{"formula": "Mo(110)-(2×1) with 0.5 ML of O in threefold hollow sites", "case": "surface Mo atom (bonded to O and 10 Mo, and to N of the adsorbate; 1.0 Å below the adsorbate-free surface's top heavy atom) beside intact adsorbed HNMe2, at a coverage of 0.89/nm²", "xc": "r2SCAN ΔSCF on r2SCAN+rVV10 geometries", "remark": "its lab check passed, but had no case like this", "Mo 3d5/2 core-level binding energy relative to E_F (calibrated against one experimental peak) [eV]": 228.17, "ΔE_B(Mo 3d5/2) relative to the substrate line [eV]": 0.27, "Mo 3d5/2 core-level shift excluding final-state screening, relative to the same line of the substrate [eV]": 0.44, "final-state relaxation term in BE(Mo 3d5/2) − BE(substrate Mo 3d5/2) [eV]": -0.17}